Calculated properties

crystal, case, theory, remark, result
reaction Ni(EtCp)* → Ni(cyclo[C(CHCH3)CHCHCHCH])* + H* on Ni/Si-terminated NiSi(010) (axes b < a < c), -, rev-vdW-DF2, this method puts whole depositions too far uphill; a bond is so stretched that an adsorbate may be little more than its pieces, reaction energy (each species adsorbed separately) -0.39 eV
formation of cyclo[CCH₂CH₂CHCHCHCH₂CH]* and H* from cyclo[CH₂CH₂CHCHCH₂CHCHCH]* on the Ir(100) facet, -, RPBE//rev-vdW-DF2, not checked against measurements, reaction energy (each species adsorbed separately) -0.07 eV
reaction Zr(CH3)(Cp)* → Zr(Cp)* + CH3* on Al-terminated D023-ZrAl3(110), -, optB88-vdW//rev-vdW-DF2, this method puts whole depositions too far uphill, reaction energy (each species adsorbed separately) -0.13 eV
dimer-reconstructed Ge(100)-(2×1) surface with each dimer atom capped by one H, "etch step (*Ge)2GeF2 + F(g) → (*Ge)GeF3 + *Ge• (F• breaking the Ge-Ge back bond; once the site has reacted with 1 HF), periodic surface cell, 1.28 nm² in area", RPBE//r2SCAN+rVV10, not checked against measurements; its electronic state is in doubt, reaction energy (from the separated reactants to the product) -3.03 eV